LaY$_2$Cu$_3$O$_6$ (space group No. 12) by r²SCAN -> calculated band-gap energy 2.89 eV
Cu$_2$CdTiS$_2$Se$_2$ (space group No. 42) by SevenNet-l3i5 (machine-learned potential) -> minimum optical phonon frequency ω$_{min}$ at the Γ point (imaginary modes negative) 45.44 cm-1
InAl$_3$Sb$_2$As$_2$ (space group No. 38) by HSE -> bulk modulus K 60 GPa
K$_2$Au$_2$ICl$_3$ (space group No. 8) by HSE (remark: doubtful: it includes the strain energy of another functional's geometry) -> E$_f$ -1.13 eV/atom
In$_5$AlP$_5$As (space group No. 156) by r2SCANh -> calculated band-gap energy 1.43 eV
Mg3HfZr2N6 (space group C2/m) by MACE-MPA-0 (machine-learned potential) -> θ$_D$ from elastic constants 621.1 K
LiAuCl$_2$ (space group No. 122) by GGA-PBEsol (remark: without LO-TO splitting) -> ω$_{max}$(Γ) 353 cm-1
La$_3$As$_2$S (space group No. 71) by HSE (remark: without LO-TO splitting) -> ω$_{max}$(Γ) 219 cm-1
Ge$_2$Te$_5$ (space group No. 12) by r²SCAN -> crystal density 5.565 g/cm3, average nearest-neighbor distance 2.741 angstrom, lattice constant a 14.04 angstrom, b lattice parameter 4.172 angstrom, c-axis length 9.888 angstrom, β (conventional cell) 126.2 deg
CsMgBeCl$_5$ (space group No. 1) by HSE -> atomic volume 30.8 Å^3/atom
AgCuMgSiTe4 (space group I-4) by r²SCAN -> direction-averaged hole mass m$_h$ (harmonic mean) 0.283 m_e
BaAlGaTe$_4$ (space group No. 111) by N12 -> average electron effective mass 0.28 m_e